r2SCAN+rVV10 predicts that AgAsSe3 (space group Pc) (spin polarization neglected) has an E_f of -0.02 eV per atom.